A two-dimensional crystal of In4Se3S [C2/m, no. 12] (layer count 2) was studied in HSE06@PBE, where its ionisation energy equals 6.1 eV.